Q: What does DFT-PBEsol give for Pb$_{5}$SeTe$_{4}$ (space group R$\bar{3}$m)?
A: The lattice parameter a is 4.503 angstrom and the unit-cell edge length c is 55.10 angstrom.

Q: What does DFT-PBEsol give for the (010) face of Ga$_{2}$AlN$_{3}$ (space group Immm) (8.3 Å thick film)?
A: The ionization energy is 4.59 eV.